First-principles data

CsRbThPbS4 (space group P2/m, No. 10)
functional: HSE06 hybrid DFT
remark: without LO-TO splitting
top optical phonon: 291 cm⁻¹